crystal; symmetry; case; functional; remark; result
CuLiO4Sc2; R-3m, #166; (1,1) superlattice; r2SCAN meta-GGA; -; V/N 12.7 A^3/atom
Al3Cu4Mo; P4/mmm, #123; with the lattice vectors of MoRu4Al3; DFT (PBEsol); -; wavenumber of the lowest-lying optical phonon at the Brillouin zone centre (negative if imaginary) -50.68 cm^-1
Ni3W; Pm-3n, #223; -; r2SCAN meta-GGA; without LO-TO splitting; top zone-centre optical mode 416 cm^-1
CuInSrZn2; Imm2, #44; -; AM05; -; density of states N(E) averaged over approximately EF ± 0.2 eV 0.524 states/eV per atom
As2NiPdZn2; P-4m2, #115; -1.5% strain applied along the [100] axis; r2SCAN meta-GGA; -; "unit-cell parameter c 6.065 angstrom; calculated density 7.695 g/cc; mean nearest-neighbour distance 2.446 angstrom; shortest Ni–neighbor distance in the first coordination shell 2.404 angstrom; longest Ni–neighbour distance in the first coordination sphere 2.444 angstrom"
Cl6Mo; P-31m, #162; external pressure of 0.5 GPa; HSE06+D3; -; calculated smallest direct gap 1.977 eV
HfMnPt2; I4/mmm, #139; -; DFT (PBEsol); without LO-TO splitting; top zone-centre optical mode 215 cm^-1
Al2FeMn; P4/mmm, #123; biaxial ε∥ = +1%, (100) plane; r2SCAN meta-GGA; -; wavenumber of the lowest-lying optical phonon at the Brillouin zone centre (negative if imaginary) 161.2 cm^-1
AgF6GaTl2; P-3m1, #164; -; r2SCAN+SOC; -; calculated energy band gap 3.61 eV
H6IrKSr; F-43m, #216; -; DFT (PBEsol); -; "VRH Poisson's ratio 0.269; aggregate compressional wave velocity VP 3.673 km/s; vt (polycrystal) 2.065 km/s; elastic-constant Debye temperature TD 294.3 K"
Mg4S4TeZn; I-4, #82; -; OFR2; doubtful: it includes the strain energy of another functional's geometry; heat of formation -1.24 eV atom⁻¹
AlGa4N3O3; Pmm2, #25; -; r2SCAN50; -; mixing enthalpy with respect to Pmm2 Al5N3O3 and Pmm2 Ga5N3O3 40.99 meV atom⁻¹
Co3GeRuSi3; R3, #146; -; HSE06 hybrid DFT; -; magnetization M 0.38 μB per atom
Al2PdPtZr2; P-6m2, #187; with the lattice vectors of Zr2PtPdGa2; HSE06 hybrid DFT; -; calculated energy band gap 0.00 eV
C3N6Y2; C2/m, #12; -; r2SCAN meta-GGA; -; electron band mass 0.80 m₀
Ca3PbSe6Sn2; C2/m, #12; -; r2SCAN meta-GGA; -; mixing enthalpy with respect to P4/mmm CaPbSe2 and P4/mmm CaSnSe2 0.798 meV atom⁻¹